First-principles data

| Formula | Symmetry | Theory | Bulk modulus [GPa] |
|---|---|---|---|
| AgAu2Cu2 | No. 15 | EAM (force field) | 138 |
| VCu2AuSe4 | No. 111 | PBEsol | 39 |